ordered TlI0.8Cl0.2 (I4) | DFT-HSE06 | theoretical smallest valence-to-conduction band separation at the same k-point 2.69 eV | theoretical band gap with SOC 2.36 eV | theoretical lowest direct energy gap with spin–orbit effects 2.36 eV
TmZn3 (Pnma) | DFT-r2SCAN | spectral width of the hyperbolic regime 0.00 eV | average interband ε₂ between 800 and 2500 nm 39
Mg5InGa2 (Imm2) | DFT-r2SCAN | imaginary dielectric function ε2 (interband only) at 0.5 eV 118 | imaginary dielectric function ε2 (interband only) at 0.75 eV 57 | imaginary dielectric function ε2 (interband only) at 1 eV 58 | imaginary dielectric function ε2 (interband only) at 1.25 eV 48 | imaginary dielectric function ε2 (interband only) at 1.5 eV 37 | imaginary dielectric function ε2 (interband only) at 2 eV 25
Sc5Ni2As (I4/mcm) | DFT-r2SCAN | density of states at the Fermi energy 0.53 per eV per atom
GeN2I2 (C2/m) | r2SCAN+rVV10 | distance to the convex hull 26 meV per atom | crystal binding energy relative to isolated atoms 3.50 eV atom⁻¹ | theoretical density 3.80 g/cm³ | formation energy with SOC -0.180 eV atom⁻¹
RbAs (P212121) | r2SCAN+rVV10 | average volume of rubidium atoms by Bader partitioning 30.1 Å3 | average volume of arsenic atoms by Bader partitioning 37.5 Å3
Ni2RhIr2 (C2/m) | DFT-r2SCAN | net magnetic moment μ 0.00 Bohr magnetons per atom
Ce2AcPt4 (Immm) | DFT-r2SCAN | average volume of cerium atoms by Bader partitioning 19.9 Å3 | average volume of actinium atoms by Bader partitioning 23.9 Å3 | average volume of platinum atoms by Bader partitioning 26.3 Å3